NiSi2 (space group Fm-3m, No. 225), V_Si–O complex, O next to 1 Si and 2 Ni by r2SCAN -> vibrational energy ħω of O in the fixed host (lowest of three modes) 17 meV, vibrational energy ħω of O in the fixed host (middle of three modes) 47 meV, vibrational energy ħω of O in the fixed host (highest of three modes) 85 meV
NiSi (space group Pnma, No. 62), O_i diffusion, at the highest saddle for diffusion along [010], O next to 2 Si and 2 Ni by r2SCAN -> vibrational energy ħω of O in the fixed host (lower of two modes across the path) 24 meV, vibrational energy ħω of O in the fixed host (higher of two modes across the path) 100 meV